formula  space group  case  method  remark  result
Mg2Cd4SeTe5  P3m1  -  PBEsol  doubtful  mean electronic relative permittivity 7.673; long-wavelength refractive index (mean over directions) 2.770
RuNO2F6  Cmmm  -  PBEsol+SOC  -  largest spin moment on one atom 2.045 μB; largest orbital moment on one atom, in size 0.038 μB
rhombohedral ordered InP0.25Sb0.75  R3m, No. 160  -  PET-OMAD-S (machine-learned potential)  -  elastic constant C44 18.42 GPa; Poisson's ratio (Hill average) 0.303; Vickers hardness (empirical estimate) 3.097 GPa; longitudinal speed of sound in a polycrystal 3.627 km/s; transverse speed of sound in a polycrystal 1.927 km/s; elastic Debye temperature 201.6 K
monoclinic PbZr2GeS6Se2  Cm, No. 8  (100) plane strained biaxially by +1%  HSE06+D3(BJ)  -  calculated smallest direct gap 1.364 eV
trigonal ordered Pb2CuSe0.5Te2.5  P3m1, No. 156  -  TASK  -  calculated band gap 0.0 eV
orthorhombic CoZnTi4N2  Amm2, No. 38  (010) plane strained biaxially by -2.4%  HISS  -  density of states within about 0.2 eV of the Fermi level 0.387 states/eV per atom; energy relative to the unstrained cell 20.47 meV/atom; mean in-plane stress, positive in tension -12.40 GPa
orthorhombic YLaMg  Cmcm, No. 63  -  PET-MAD-S 1.6 (machine-learned potential)  -  energy of formation -0.1 eV per atom
Cs2KOI  P4/mmm  -  PBEsol  -  mean electron mass 0.33 electron masses
trigonal VZrSe3Te  P3m1, No. 156  -  LDA  -  calculated band gap 0.0 eV
BaSrCa2Li  P4/mmm  -  PBEsol  -  resistivity times mean free path, ρλ (in the basal plane) 29.85 10⁻¹⁶ Ω m²; resistivity times mean free path, ρλ (along c) 23.76 10⁻¹⁶ Ω m²; Poisson's ratio (Hill average) 0.289; longitudinal speed of sound in a polycrystal 3.104 km/s; transverse speed of sound in a polycrystal 1.692 km/s; elastic Debye temperature 157.7 K
Ag2ZnSiS2TeSe  P1  -  LDA  doubtful: it includes the strain energy of another functional's geometry  energy of mixing from Ag2ZnSiS2Te2 and Ag2ZnSiS2Se2 in the C2 structure 3.195 meV/atom
tetragonal ZrHfCN  P4/mmm, No. 123  -  PBEsol  -  elastic constant C13 105.1 GPa; elastic constant C33 590.1 GPa; elastic constant C44 173.0 GPa; Poisson's ratio (Hill average) 0.203; longitudinal speed of sound in a polycrystal 7.161 km/s; transverse speed of sound in a polycrystal 4.370 km/s